1. MgCu2-type ZrW$_2$(111)/orthorhombic Si$_2$N$_2$O(110): r²SCAN+rVV10 shortest nearest-neighbour distance across the interface 2.24 Å, interface dipole barrier -0.93 eV
2. P-6m2 WC(11-20) on P4bm Ba2TiSi2O8(100): r²SCAN+rVV10 shortest nearest-neighbour distance across the interface 2.12 Å, interface dipole barrier 1.56 eV
3. C49 ZrSi$_2$(021)/hexagonal WSe$_2$(0001): r²SCAN+rVV10 shortest nearest-neighbour distance across the interface 3.10 Å, interface dipole barrier 0.19 eV
4. P6/mmm MgB2(10-11) on P42/mnm TiO2(100): r²SCAN+rVV10 shortest nearest-neighbour distance across the interface 1.42 Å, interface dipole barrier -1.84 eV
5. P63/mmc Ru2B3(10-12) on P21/c Bi2O3(010): r²SCAN+rVV10 shortest nearest-neighbour distance across the interface 1.36 Å, interface dipole barrier 1.20 eV
6. Fd-3m HfW2(100) on Pnma BaCO3(101): r²SCAN+rVV10 shortest nearest-neighbour distance across the interface 2.12 Å, interface dipole barrier 1.44 eV
7. rhombohedral Ti$_5$Al$_2$C$_3$(0001)/cubic SrS(100): r²SCAN+rVV10 shortest nearest-neighbour distance across the interface 2.53 Å, interface dipole barrier 3.11 eV
8. hexagonal Zr(0001)/tetragonal BiOCl(001): r²SCAN+rVV10 shortest nearest-neighbour distance across the interface 2.61 Å, interface dipole barrier -2.01 eV